Computed values

[WC] ordered Ba₀.₅Sr₀.₅O [No. 166]: effective mass of electrons = 0.53 m_0